r²SCAN predicts that Cr₆AlGe (space group Pm3̄, cubic) has an atomic volume of 11.7 Å^3/atom.